First-principles data

Crystal; Symmetry; System; Method; Remark; Result
Ca1 Ge1 Te2; Pm; -; a photodiode's simulation (drift-diffusion, with HSE06's gap and carriers and r2SCAN+rVV10's spectrum); -; "photodiode cut-off frequency 24.74 GHz; bandwidth-efficiency product (BEP) 24.63 GHz; saturation current density J_sat 8759.8 A/cm²; QE at 940 nm 100 %"
B2 C6 Ca1; Amm2; wavelength: 850, thickness: 800, diameter: 10, bias: 2.8, gap: HSE06, bands: hse06; a photodiode's simulation (drift-diffusion, with HSE06's gap and carriers and r2SCAN+rVV10's spectrum); -; "photodiode cut-off frequency 60.23 GHz; QE at 850 nm 100 %; bandwidth-efficiency product (BEP) 60.228 GHz; saturation current density J_sat 9506.9 A/cm²"
Ba1 Cu1 Se3 Y1; Cmcm; -; a photodiode's simulation (drift-diffusion, with HSE06's gap and AMSET on r2SCAN's bands); -; "photodiode cut-off frequency 1.38 GHz; bandwidth-efficiency product (BEP) 1.38 GHz; saturation current density J_sat 114.8 A/cm²; QE at 248 nm 100 %"
Ba3 O9 Y4; R3; wavelength: 355, thickness: 2000, diameter: 50, bias: 3, gap: HSE06, bands: semilocal; a photodiode's simulation (drift-diffusion, with HSE06's gap and AMSET on r2SCAN's bands); for evenly absorbed light, since the calculation absorbs none; "photodiode cut-off frequency 0.27 GHz; saturation current density J_sat 148.1 A/cm²"
Cd3 Mg1 Se4; P4̄3m; -; a photodiode's simulation (drift-diffusion, with HSE06's gap and carriers and r2SCAN+rVV10's spectrum); for evenly absorbed light, since the calculation absorbs none; "photodiode cut-off frequency 8.63 GHz; saturation current density J_sat 2257.8 A/cm²"
CuPN2; I-42d; -; a photodiode's simulation (drift-diffusion, with HSE06's gap and carriers and r2SCAN+rVV10's spectrum); for evenly absorbed light, since the calculation absorbs none; "photodiode cut-off frequency 21.40 GHz; saturation current density J_sat 9354.6 A/cm²"
Cd4Te3Se; Pmm2; -; a photodiode's simulation (drift-diffusion, with HSE06's gap and AMSET on r2SCAN's bands); -; "photodiode cut-off frequency 14.45 GHz; bandwidth-efficiency product (BEP) 14.45 GHz; saturation current density J_sat 1042.6 A/cm²; QE at 670 nm 100 %"
I1 La1 Te1; Pmmn; -; a photodiode's simulation (drift-diffusion, with HSE06's gap and AMSET on r2SCAN's bands); -; "photodiode cut-off frequency 0.85 GHz; bandwidth-efficiency product (BEP) 0.85 GHz; saturation current density J_sat 46.0 A/cm²; QE at 193 nm 100 %"
Hg1 Mo1 O4; C2/c; -; a photodiode's simulation (drift-diffusion, with HSE06's gap and AMSET on r2SCAN's bands); -; "photodiode cut-off frequency 2.44 GHz; bandwidth-efficiency product (BEP) 2.44 GHz; saturation current density J_sat 276.5 A/cm²; QE at 193 nm 100 %"
B9 Mg1 N1; R3̄m; -; a photodiode's simulation (drift-diffusion, with HSE06's gap and AMSET on r2SCAN's bands); for evenly absorbed light, since the calculation absorbs none; "photodiode cut-off frequency 9.15 GHz; saturation current density J_sat 3778.5 A/cm²"
Cl1 S1 Sr1; Immm; wavelength: 355, thickness: 2000, diameter: 50, bias: 3, gap: HSE06, bands: semilocal, electron mobility: 2.5, hole mobility: 2.5, permittivity: 9; a photodiode's simulation (drift-diffusion from r2SCAN+rVV10 and HSE06, with an input set by hand); with an input set by hand; "photodiode cut-off frequency 0.19 GHz; QE at 355 nm 3 %; bandwidth-efficiency product (BEP) 0.01 GHz; saturation current density J_sat 38.1 A/cm²"
BiScO4; P2/c; -; a photodiode's simulation (drift-diffusion, with HSE06's gap and AMSET on r2SCAN's bands); -; "photodiode cut-off frequency 5.45 GHz; bandwidth-efficiency product (BEP) 5.45 GHz; saturation current density J_sat 430.0 A/cm²; QE at 248 nm 100 %"
Ba1 Bi2 O4; C2/m; wavelength: 280, thickness: 1000, diameter: 30, bias: 2, gap: HSE06, bands: semilocal; a photodiode's simulation (drift-diffusion, with HSE06's gap and AMSET on r2SCAN's bands); -; "photodiode cut-off frequency 6.15 GHz; QE at 280 nm 100 %; bandwidth-efficiency product (BEP) 6.15 GHz; saturation current density J_sat 1084.5 A/cm²"
Ba3 O1 Te2; P4/nmm; wavelength: 248, thickness: 2000, diameter: 80, bias: 5, gap: HSE06, bands: semilocal; a photodiode's simulation (drift-diffusion, with HSE06's gap and AMSET on r2SCAN's bands); -; "photodiode cut-off frequency 1.48 GHz; QE at 248 nm 100 %; bandwidth-efficiency product (BEP) 1.48 GHz; saturation current density J_sat 124.8 A/cm²"
Rb2 Se4 W1; Pnma; -; a photodiode's simulation (drift-diffusion, with HSE06's gap and carriers and r2SCAN+rVV10's spectrum); for evenly absorbed light, since the calculation absorbs none; "photodiode cut-off frequency 2.04 GHz; saturation current density J_sat 677.1 A/cm²"
Ba1 O9 Si4; P321; -; a photodiode's simulation (drift-diffusion, with HSE06's gap and AMSET on r2SCAN's bands); for evenly absorbed light, since the calculation absorbs none; "photodiode cut-off frequency 0.32 GHz; saturation current density J_sat 92.6 A/cm²"